Computed values

With PBEsol, we obtain for BeZnSe2 [R3m, no. 160] (biaxially strained by +0.5% in the (0001) plane) a strain component in the direction normal to (0001) of -0.265 %.
With PBEsol, we obtain for magnesium germanium nitride (MgGeN2) [P3m1, no. 156] (biaxially strained by -3% in the (0001) plane) a strain component in the direction normal to (0001) of 1.416 %.
With PBEsol, we obtain for InBPSb [R3m] (+1.5% biaxial strain in the (0001) plane) a strain component in the direction normal to (0001) of -0.584 %.
With PBEsol, we obtain for AlBAs2 [R3m, no. 160] (biaxially strained by -1.5% in the (0001) plane) a strain component in the direction normal to (0001) of 0.584 %.
Calculations on HfSiC2 [R3m] (-2.4% biaxial strain in the (0001) plane) with r²SCAN yield a strain component in the direction normal to (0001) of 1.208 %.
With PBEsol, we obtain for lithium nitrate (LiNO3) [R-3c, no. 167] (biaxially strained by +1.6% in the (0001) plane) a strain component in the direction normal to (0001) of -0.735 %.
With PBEsol, we obtain for B2NP [P3m1, no. 156] (biaxially strained by +0.75% in the (0001) plane) a strain component in the direction normal to (0001) of -0.134 %.
With PBEsol, we obtain for ordered Mg0.5Zn0.5O [P-6m2, no. 187] (biaxially strained by +2% in the (0001) plane) a strain component in the direction normal to (0001) of -1.696 %.